| formula | system | functional | shortest bond length between an Ni atom of the adsorbate and an Cu atom of the surface [angstrom] | largest change in Ni-O bond length on adsorption [angstrom] |
|---|---|---|---|---|
| adsorption of Ni(acac)2 on bare Cu(111) | adsorbed as the whole molecule, 0.67 per square nanometre | r²SCAN+rVV10 | 2.96 | 0.012 |